monoclinic HfO2 (P21/c), Li on Hf's site, charge -2, spin 1/2, about C1 symmetry, nucleus: Hf with 7 O at 2.03 to 2.22 Å, 2.14 Å from the atom with the most spin by HSE (remark: this charge is never the stable one; the isotropic part lacks core polarization) → isotropic hyperfine coupling constant of ¹⁷⁷Hf -21.4 MHz, axial hyperfine constant b of hafnium-177 with A∥ = a + 2b -0.91 MHz